{"formula": "LiNbO3-type zinc tin trioxide", "case": "+3% biaxial strain in the (11-20) plane", "xc": "r²SCAN", "static dielectric constant": 18.0}
{"formula": "boron arsenate (BAsO4)", "sg": "F-43m", "xc": "HSE06+BSE", "binding energy of the lowest direct exciton [eV]": 1.825, "refractive index at 589 nm with excitons": 1.587, "measured": "BAsO4 (tetragonal, I-4): refractive index 1.68 (at 589 nm)"}
{"formula": "In3Ga5N6As2", "sg": "P3m1", "xc": "HSE06", "formation energy [eV/atom]": -0.09}
{"formula": "GaFe3", "sg": "Immm", "case": "+2% uniaxial strain along [010], other dimensions held", "xc": "PBEsol+SOC", "magnetic moment [μB/atom]": 1.75}
{"formula": "AlGa2PAs2", "sg": "Cm", "xc": "PET-OMAD-S (machine-learned potential)", "shear modulus (Hill average) [GPa]": 38.21, "Young's modulus (Hill average) [GPa]": 96.96, "Poisson's ratio (Hill average)": 0.269, "Vickers hardness (empirical estimate) [GPa]": 5.770, "longitudinal speed of sound in a polycrystal [km/s]": 5.245, "transverse speed of sound in a polycrystal [km/s]": 2.950}
{"formula": "Al2Mn", "sg": "P6/mmm", "xc": "LDA", "remark": "not the ground state", "density of states within about 0.4 eV of the Fermi level [states/eV per atom]": 0.757, "spin polarisation near the Fermi level [%]": -38.57, "largest spin moment on one atom [μB]": 2.915}
{"formula": "BiCuO4", "sg": "Cmmm", "case": "+1% biaxial strain in the (001) plane", "xc": "HISS", "remark": "doubtful: it relaxed to a cell whose proportions differ from the given one's by over 8%", "volume [Å³/atom]": 11.2}
{"formula": "Lu3SnC", "sg": "Pm-3m", "xc": "PET-OMat-S (machine-learned potential)", "volume [Å³/atom]": 21.5}